Computed values

SrMg2O3 (Immm), (010) surface | r2SCAN+rVV10 | surface energy: 1.24 J/m^2
Ga2Ge2Ta (Pmma) | r2SCAN meta-GGA | E_f: -0.09 eV/atom
Pt2In3Al (Ibam) | r2SCAN meta-GGA | net spin moment: 0.00 Bohr magnetons per atom
Fe3MnMo4Si4 (Pm) | r2SCAN meta-GGA | modulus of rigidity: 103 GPa | tensile modulus: 265 GPa
CoNiPd2 (P2/m) | r2SCAN meta-GGA | theoretical density: 10.60 g cm⁻³ | decomposition energy (negative if stable): 43 meV/atom | cohesive energy (E_coh): 4.38 eV/atom | D(E_F): 0.85 per eV per atom
NbOs8Ta (P21/m), no spin | r2SCAN meta-GGA | theoretical density: 20.04 g cm⁻³ | cohesive energy (E_coh): 7.93 eV/atom | D(E_F): 0.521 per eV per atom
CoGeTi (Pnma) | r2SCAN meta-GGA | cell volume per atom: 13.7 Å³ per atom
calcite-type AlBO3 (R-3c) | G0W0 from r2SCAN, before the exciton | computed E_g (G0W0, no excitonic correction): 9.47 eV